DFT results

Q: What does GGA-PBEsol give for the (10-10) surface of PdNi2Au3Sn6 [P-3m1] (3.6 Å film)?
A: The surface energy is 0.89 J/m2.